DFT results

At the r2SCAN+rVV10 level, C14H28N2O6 (space group P-1) shows an electron effective mass of 27.00 mₑ.